{"compound": "TiCo4Ga3", "space_group": "I4/mmm", "system": "(100) surface", "method": "r2SCAN", "surface energy σ [J/m2]": 1.83}
{"compound": "10H-ZnS", "system": "(11-22) face", "method": "r2SCAN", "surface energy σ [J/m2]": 0.70}
{"compound": "ordered PbZr0.5Ti0.5O3", "space_group": "P4mm", "system": "(110) face", "method": "r2SCAN", "surface energy σ [J/m2]": 0.94}
{"compound": "TcFe6Si", "space_group": "Cmmm", "system": "(011) face", "method": "r2SCAN", "surface energy σ [J/m2]": 2.36}
{"compound": "BiSbTe2S", "space_group": "R3m", "system": "(01-18) face", "method": "r2SCAN+rVV10", "surface energy σ [J/m2]": 0.36}
{"compound": "langasite-type Ca3Al3NbSi2O14", "system": "(21-31) face", "method": "r2SCAN", "surface energy σ [J/m2]": 1.37}
{"compound": "RbNi4As3", "space_group": "P4/mmm", "system": "(102) face, without spin polarization", "method": "r2SCAN+rVV10", "surface energy σ [J/m2]": 0.73}
{"compound": "Mg4TeS3", "space_group": "Pm-3m", "system": "(110) surface", "method": "r2SCAN", "surface energy σ [J/m2]": 0.34}
{"compound": "Sr4Pt", "space_group": "Cmce", "system": "(010) face", "method": "r2SCAN+rVV10", "surface energy σ [J/m2]": 0.40}
{"compound": "CaPd2Si", "space_group": "Pnma", "system": "(011) face", "method": "r2SCAN", "surface energy σ [J/m2]": 1.16}
{"compound": "Cu2ZnGeTe2S2", "space_group": "Pmn21", "system": "(120) face", "method": "r2SCAN", "surface energy σ [J/m2]": 0.23}
{"compound": "Pr2N", "space_group": "P-3m1", "system": "(01-13) face", "method": "r2SCAN", "surface energy σ [J/m2]": 0.85}
{"compound": "ordered ZnSnSb1.5P0.5", "space_group": "C2", "system": "(100) face", "method": "r2SCAN+rVV10", "surface energy σ [J/m2]": 0.70}
{"compound": "Si2Se", "space_group": "Pmmn", "system": "(001) face", "method": "r2SCAN+rVV10", "surface energy σ [J/m2]": 0.22}
{"compound": "MgZn4S5", "space_group": "P3m1", "system": "(11-21) surface", "method": "r2SCAN", "surface energy σ [J/m2]": 0.60}
{"compound": "Fe5GeB2", "space_group": "I4/mcm", "system": "(103) face", "method": "r2SCAN+rVV10", "surface energy σ [J/m2]": 2.45}